First-principles data

Al3NiPt2 in #123; r2SCAN+rVV10; volume per atom 13 Å³ per atom